Simulation summary

With r2SCAN+rVV10, we obtain for a Pca2_1 ZrO2 (011) slab in vacuum (12 cation layers) (polar axis c, bare) (remark: not checked against measurements; it may have no barrier to the lower form; only metastable) an average bond length in cation layer 7 from the positive polar surface of 2.132 Å, an average bond length in cation layer 8 from the positive polar surface of 2.135 Å, an average bond length in cation layer 9 from the positive polar surface of 2.130 Å, an average bond length in cation layer 10 from the positive polar surface of 2.133 Å, an average bond length in cation layer 11 from the positive polar surface of 2.133 Å and an average bond length in cation layer 12 from the positive polar surface of 2.091 Å.